Simulation summary

- the gas-phase reaction SiBr2(CH3)2 → C2H6 + SiBr2: PBE0-D3(BJ) (remark: not checked against measurements) reaction enthalpy at 298 K 212.2 kJ/mol, reaction entropy at 298 K and 1 bar 151 J/(mol K)
- CH<sub>3</sub>CH<sub>2</sub>NHCH<sub>3</sub> adsorbed on the Ni/Si termination of NiSi(111): RPBE//rev-vdW-DF2 (remark: the same calculation in rev-vdW-DF2 missed its lab check) adsorption energy (negative if bound) -0.66 eV, formation energy (against CH4(g), NH3(g) and H2(g)) 2.24 eV
- zinc blende SiGe, Cd<sub>Si</sub> center, alloy with ordered site occupancy, spin-only moment 1 μ_B at charge state -1, 0 μ_B at charge state -2: HISS (remark: such values missed their lab check) vertical emission energy if radiative (electron capture at charge -1) 0.47 eV, vertical photoionization energy (electron release from charge -2) 0.80 eV, vertical emission energy if radiative (hole capture at charge -2) 0.55 eV, vertical photoionization energy (hole release from charge -1) 0.88 eV
- NiAl (Pm-3m), Na migration by the vacancy mechanism, on Al's site, paired with a vacancy of Al: RPBE on r2SCAN geometries (remark: the same calculation in r2SCAN missed its lab check; an upper bound) activation energy of diffusion at a fixed vacancy concentration 1.62 eV